First-principles data

Formula  Space group  Case  Functional  Remark  Initial-state EB(defective) − EB(pristine) for Cu 2p, averaged over 3 atoms 2.3 Å from the defect center [eV]  Mean Cu 2p BE shift vs. defect-free bulk in the initial-state approximation (2 atoms 3.2 Å from the defect centre, lower-valued of 2 groups at this distance) [eV]  Average initial-state Cu 2p core-level shift (CLS, binding-energy scale) from pristine bulk for 2 atoms in the shell 3.2 Å from the defect center, higher in value of the shell's 2 environments [eV]  Cu 2p EB(defective) − EB(pristine) in the initial-state picture for an atom 3.4 Å from the defect centre [eV]
Cu2O  Pn-3m  Zn on Cu's site next to interstitial H, charge 0  r²SCAN  such values missed their lab check, which had only other elements  -0.36  0.04  0.16  0.03